Computed values

r2SCAN ΔSCF on r2SCAN+rVV10 geometries predicts that an F atom (bonded to Mo; 3.4 Å above the adsorbate-free surface's top heavy atom) of intact adsorbed MoF6 on distorted, bare (100) slab of cubic TaN (coverage 0.65 per nm²) (remark: not checked against measurements; the thin slab distorts; the surface is metastable, as it has a lower form; the slab is probably too thin, so it may be 0.4 eV off; at best metastable, as a reacted form is lower) has a core-level F 1s binding-energy shift (relative to F bonded to Mo in gaseous MoF6, after adding the adsorbate-free surface's work function) of -7.13 eV, an initial-state part of the F 1s shift (relative to F bonded to Mo in gaseous MoF6, after adding the adsorbate-free surface's work function) of -4.81 eV and a final-state (screening) part of the F 1s shift (relative to F bonded to Mo in gaseous MoF6, after adding the adsorbate-free surface's work function) of -2.32 eV.

HSE06 ΔSCF on r2SCAN geometries predicts that interstitial fluorine neighboring a substitutional silicon dopant in diamond-cubic Ge (space group Fd-3m) (at the measured lattice, charge +1, atom: F with 1 Si at 1.69 Å and 1 Ge at 1.99 Å, part of the defect) (remark: such values missed their lab check, which had only other elements; one k-point can split like atoms by about 0.3 eV) has a core-level F 1s binding-energy shift (relative to interstitial F at charge -1) of 4.97 eV.

HSE06 ΔSCF on r2SCAN+rVV10 geometries predicts that an F atom (bonded to Mo; one of 4 alike) of intact adsorbed MoF6 on InGaZnO4 (amorphous, bare surface) (coverage 0.86 per nm²) (remark: not checked against measurements; one small patch, and a learned potential made the glass; partly dissociated, with a bond stretched by over 18%; a bond of the surface opens; less sure, as electrons probably drifted into a level that the hole pulls down) has a core-level F 1s binding-energy shift (relative to F bonded to Mo in gaseous MoF6) of -1.99 eV.

r2SCAN ΔSCF on r2SCAN+rVV10 geometries gives an F atom (bonded to Hf of the surface) of reacted CF2 (split into CHF (with H from the slab, on O) and F (on Hf)) on hydroxylated monoclinic HfO2(-111), with 2.3 terminal OH and 2.3 bridging OH per nm² (coverage 0.76 per nm²) (remark: not checked against measurements; other products may be lower) a core-level F 1s binding-energy shift (relative to F bonded to C in gaseous CF2) of -6.17 eV, an initial-state part of the F 1s shift (relative to F bonded to C in gaseous CF2) of -3.62 eV and a final-state (screening) part of the F 1s shift (relative to F bonded to C in gaseous CF2) of -2.55 eV.